Computed values

Crystal & Symmetry & Case & Functional & Remark & EA [eV] \\
\hline
CsSnBi & P6$_3$mc & (10-10) facet, 4.0 Å thick & DFT (r2SCAN) & - & 3.59 \\
GdNbO$_4$ & P2/c & (001) facet, 10.6 Å thick & DFT (PBEsol) & - & 4.30 \\
SrHOI & P6$_3$mc & (11-20) facet, 8.4 Å thick & HISS & - & 1.67 \\
CsRbAuCl & R3m & (11-20) facet, 12.0 Å thick & hybrid DFT (HSE06) & - & 1.61 \\
Sr$_2$NH & R-3m & (10-10) facet, 5.4 Å thick & DFT (PBEsol) & - & 2.13 \\
SrI$_2$ & R-3m & 2D sheet, 3L & r2SCAN+D4 & - & 2.58 \\
Bi$_2$Se$_2$Te & R3m & 2D sheet, 1L & r2SCAN+D3(BJ) & doubtful & 4.40 \\
MgCuInTe$_3$ & Cm & (010) facet, 4.4 Å thick & HSE03 & - & 3.41 \\